DFT-r2SCAN predicts that monoclinic Li5RhO4 (space group #10) has an average Bader charge of Li of 0.88 e, an average Bader charge of Rh of 1.20 e and an average Bader charge of O of -1.40 e. DFT-r2SCAN gives monoclinic CaYAl3O7 (space group #4) an average Bader charge of Ca of 1.64 e, an average Bader charge of Y of 2.30 e, an average Bader charge of Al of 2.55 e and an average Bader charge of O of -1.66 e. DFT-r2SCAN predicts that orthorhombic Ba(OH)Cl (space group #62) has an average Bader charge of Ba of 1.63 e, an average Bader charge of O of -1.34 e, an average Bader charge of H of 0.53 e and an average Bader charge of Cl of -0.81 e. DFT-r2SCAN gives Mo7Cr (space group R-3m) an average Bader charge of Mo of -0.04 e and an average Bader charge of Cr of 0.30 e. DFT-r2SCAN gives tetragonal Sc5IrGa2 (space group #140) an average Bader charge of Sc of 1.44 e, an average Bader charge of Ir of -3.42 e and an average Bader charge of Ga of -1.89 e. DFT-r2SCAN gives hexagonal Zr5AlPb3 (space group #193) an average Bader charge of Zr of 1.05 e, an average Bader charge of Al of -0.87 e and an average Bader charge of Pb of -1.46 e. DFT-r2SCAN gives orthorhombic Sc2CoAgGa4 (space group #38) an average Bader charge of Sc of 1.54 e, an average Bader charge of Co of -0.77 e, an average Bader charge of Ag of -1.01 e and an average Bader charge of Ga of -0.33 e. DFT-r2SCAN predicts that rhombohedral CaLaNi17 (space group #160) has an average Bader charge of Ca of 1.37 e, an average Bader charge of La of 1.48 e and an average Bader charge of Ni of -0.17 e. r2SCAN+U predicts that tetragonal SmCrO4 (space group #98) has an average Bader charge of Sm of 2.28 e, an average Bader charge of Cr of 2.11 e and an average Bader charge of O of -1.10 e. DFT-r2SCAN gives tetragonal VCr2Pd9 (space group #123) an average Bader charge of V of 1.29 e, an average Bader charge of Cr of 1.01 e and an average Bader charge of Pd of -0.37 e. r2SCAN+U gives Mg2Mn3O8 (space group R-3m) an average Bader charge of Mg of 1.77 e, an average Bader charge of Mn of 2.00 e and an average Bader charge of O of -1.19 e. DFT-r2SCAN predicts that Sc3Au4Si4 (space group Immm) has an average Bader charge of Sc of 1.60 e, an average Bader charge of Au of -1.10 e and an average Bader charge of Si of -0.10 e. r2SCAN+rVV10 gives monoclinic C18H16FNO2 (space group #4) an average Bader charge of C of 0.11 e, an average Bader charge of H of 0.15 e, an average Bader charge of O of -1.28 e, an average Bader charge of N of -1.21 e and an average Bader charge of F of -0.69 e. r2SCAN+rVV10 predicts that zinc blende InBi has an average Bader charge of In of 0.42 e and an average Bader charge of Bi of -0.42 e. DFT-r2SCAN predicts that tetragonal Mg4MnRh5 (space group #123) has an average Bader charge of Mg of 1.58 e, an average Bader charge of Mn of 0.81 e and an average Bader charge of Rh of -1.43 e. r2SCAN+rVV10 gives rhombohedral Rb12NpO7 (space group #148) an average Bader charge of Rb of 0.57 e, an average Bader charge of Np of 2.71 e and an average Bader charge of O of -1.30 e. r2SCAN+rVV10 predicts that monoclinic C4H14N2O6P2Zn2 (space group #14) has an average Bader charge of N of -1.16 e, an average Bader charge of H of 0.05 e, an average Bader charge of Zn of 1.34 e, an average Bader charge of C of 0.17 e, an average Bader charge of P of 3.68 e and an average Bader charge of O of -1.52 e. DFT-r2SCAN gives tetragonal ScPd9In2 (space group #123) an average Bader charge of Sc of 1.67 e, an average Bader charge of Pd of -0.37 e and an average Bader charge of In of 0.84 e. DFT-r2SCAN gives andalusite (Al2SiO5) an average Bader charge of Al of 2.60 e, an average Bader charge of Si of 3.33 e and an average Bader charge of O of -1.70 e. r2SCAN+rVV10 gives monoclinic Pb6Se5 (space group #12) an average Bader charge of Pb of 0.77 e and an average Bader charge of Se of -0.92 e. DFT-r2SCAN predicts that hexagonal Sc3Ir2PdSn3 (space group #189) has an average Bader charge of Sc of 1.60 e, an average Bader charge of Ir of -1.80 e, an average Bader charge of Pd of -1.09 e and an average Bader charge of Sn of -0.03 e. r2SCAN+rVV10 predicts that monoclinic CaGeBr4 (space group #12) has an average Bader charge of Ca of 1.55 e, an average Bader charge of Ge of 1.00 e and an average Bader charge of Br of -0.64 e. DFT-r2SCAN predicts that orthorhombic CeEu2Si4 (space group #71) has an average Bader charge of Ce of 1.37 e, an average Bader charge of Eu of 1.13 e and an average Bader charge of Si of -0.91 e. DFT-r2SCAN gives monoclinic Ba5SiO4Cl6 (space group #15) an average Bader charge of Ba of 1.62 e, an average Bader charge of Si of 3.28 e, an average Bader charge of O of -1.61 e and an average Bader charge of Cl of -0.82 e.